First-principles data

orthorhombic MnTi₃Ba₂As₄O₂ in Fmmm, No. 69 by GGA-PBEsol => average distance from Mn to its 2 nearest neighbors 1.979 Å